Within r2SCAN+rVV10, a freestanding (101)-oriented Hf0.5Zr0.5O2 thin film 8 cation layers thick, cut from the ferroelectric orthorhombic Pca2_1 phase (peroxo species formed by adding 3 O to each surface of a 37 Å² cell, c-axis polarization, Hf and Zr occupying alternate cation planes) (remark: not checked against measurements) is found to have an average nearest-neighbour bond length in cation plane 1 starting from the polarisation's positive face of 2.140 Å, an average nearest-neighbour bond length in cation plane 2 starting from the polarisation's positive face of 2.143 Å, an average nearest-neighbour bond length in cation plane 3 starting from the polarisation's positive face of 2.125 Å, an average nearest-neighbour bond length in cation plane 4 starting from the polarisation's positive face of 2.112 Å, an average nearest-neighbour bond length in cation plane 5 starting from the polarisation's positive face of 2.121 Å and an average nearest-neighbour bond length in cation plane 6 starting from the polarisation's positive face of 2.142 Å.

a free-standing (100) film of 6 cation layers cut from β (C2/m) Ga2O3 (indexed on a 12.2 × 3.0 × 5.8 Å cell, 2×1 cell, with 5 H2O taken up on each face per 35 Å² cell) was studied in r2SCAN+rVV10 (remark: not checked against measurements; some molecules are loosely bound and turn easily; sensitive to the arrangement of H), where its layer-averaged bond length for cation layer 1 (layer 1 at the face with the higher vacuum level) equals 1.927 Å, its layer-averaged bond length for cation layer 2 (layer 1 at the face with the higher vacuum level) equals 1.931 Å, its layer-averaged bond length for cation layer 3 (layer 1 at the face with the higher vacuum level) equals 1.929 Å, its layer-averaged bond length for cation layer 4 (layer 1 at the face with the higher vacuum level) equals 1.929 Å, its layer-averaged bond length for cation layer 5 (layer 1 at the face with the higher vacuum level) equals 1.931 Å and its layer-averaged bond length for cation layer 6 (layer 1 at the face with the higher vacuum level) equals 1.927 Å.

Within r2SCAN+rVV10, a cubic-derived (Fm-3m) ZrO2 (111) film with 5 layers of metal ions and vacuum on both sides (2 H2O adsorbed on each surface per 45 Å² cell) (remark: not checked against measurements; the film left that phase as it relaxed, and what it became depends on the search) is found to have an average bond distance in metal layer 1 counting inward from the surface (mean of top and bottom) of 2.130 Å, an average bond distance in metal layer 2 counting inward from the surface (mean of top and bottom) of 2.136 Å and an average bond distance in metal layer 3 counting inward from the surface (mean of top and bottom) of 2.140 Å.